According to PBEsol, NdIr3B2 (P6/mmm) (+2.4% uniaxial strain along [11-20], other dimensions held) has an average nearest-neighbour interatomic distance of 2.312 Å, a d_min(B–first shell) of 2.188 Å and a distance from B to its farthest first-shell neighbor of 2.199 Å.

According to PBEsol, trigonal Mn2SrAs2 (P-3m1) ((0001) biaxial strain, ε_∥ = +2%, ε_⊥ = 0) (remark: not the ground state) has an average nearest-neighbour interatomic distance of 2.530 Å, a d_min(Mn–first shell) of 2.385 Å and a distance from Mn to its farthest first-shell neighbor of 2.450 Å.

According to PBE, Cd5HgS2Se4 (P3m1) (+2.4% biaxial strain in the (0001) plane, other dimensions held) has an average nearest-neighbour interatomic distance of 2.670 Å, a d_min(Hg–first shell) of 2.677 Å and a distance from Hg to its farthest first-shell neighbor of 2.748 Å.

At the PBE level, cubic Y4PSe3 (Pm-3m) (in the Y4PS3 lattice) shows an average nearest-neighbour interatomic distance of 2.781 Å and a mean bond length between the Se site and its 6 nearest neighbours of 2.781 Å.